DFT results

In2Hf3N4 (P-3m1, trigonal)
functional: PBEsol
computed band gap: 0.0 eV

carbon disulphide (CS2) (P4_2/mnm, tetragonal)
functional: r2SCAN+D3(BJ)
computed band gap: 3.2 eV